| compound | space group | system | theory | electronic DOS in a window of about ±0.4 eV centered on the Fermi energy [states/eV per atom] |
|---|---|---|---|---|
| PdGa | P213 | Sn substituting for Ga, 1 in 16 | HISS | 0.195 |